Calculated properties

Sc6SnAs2Se3 (C2/m, no. 12) was studied in r²SCAN, where its L* (CIELAB colour) equals 66, its CIELAB red-green coordinate a* equals 1, its CIE 1976 b* coordinate equals 2 and its CIELAB chroma C* equals 2.
Zr2ZnAl (I4/mmm, no. 139) was studied in r²SCAN, where its L* (CIELAB colour) equals 75, its CIELAB red-green coordinate a* equals 3, its CIE 1976 b* coordinate equals 1 and its CIELAB chroma C* equals 3.
Within r²SCAN, SmNiSi2 (Cmcm, no. 63) is found to have a L* (CIELAB colour) of 75, a CIELAB red-green coordinate a* of 1, a CIE 1976 b* coordinate of 3 and a CIELAB chroma C* of 3.
MgZrBi2 (P4/mmm, no. 123) was studied in r²SCAN+rVV10, where its L* (CIELAB colour) equals 79, its CIELAB red-green coordinate a* equals 1, its CIE 1976 b* coordinate equals -2 and its CIELAB chroma C* equals 3.
Ti4NbC4 (I4/m, no. 87) was studied in r²SCAN, where its L* (CIELAB colour) equals 75, its CIELAB red-green coordinate a* equals 6, its CIE 1976 b* coordinate equals 5 and its CIELAB chroma C* equals 8.
PdPt3Ge4 (Pm, no. 6) was studied in r²SCAN, where its L* (CIELAB colour) equals 77, its CIELAB red-green coordinate a* equals -2, its CIE 1976 b* coordinate equals 0.00 and its CIELAB chroma C* equals 2.
Within r²SCAN, Ti6Bi2As (P-62m, no. 189) is found to have a L* (CIELAB colour) of 75, a CIELAB red-green coordinate a* of 4, a CIE 1976 b* coordinate of 3 and a CIELAB chroma C* of 5.
Within r²SCAN, La6Ag5In (Cmmm, no. 65) is found to have a L* (CIELAB colour) of 78, a CIELAB red-green coordinate a* of -1, a CIE 1976 b* coordinate of 4 and a CIELAB chroma C* of 4.
CdBi2 (C2/m, no. 12) was studied in r²SCAN+rVV10, where its L* (CIELAB colour) equals 90, its CIELAB red-green coordinate a* equals 1, its CIE 1976 b* coordinate equals 1 and its CIELAB chroma C* equals 1.
Mg2Ag2In (C2/c, no. 15) was studied in r²SCAN, where its L* (CIELAB colour) equals 87, its CIELAB red-green coordinate a* equals 1, its CIE 1976 b* coordinate equals -5 and its CIELAB chroma C* equals 5.
AuAlBi (P4/nmm, no. 129) was studied in r²SCAN, where its L* (CIELAB colour) equals 85, its CIELAB red-green coordinate a* equals 4, its CIE 1976 b* coordinate equals -2 and its CIELAB chroma C* equals 5.
Within r²SCAN, MgHfRhPd (F-43m, no. 216) is found to have a L* (CIELAB colour) of 67, a CIELAB red-green coordinate a* of 7, a CIE 1976 b* coordinate of -1 and a CIELAB chroma C* of 7.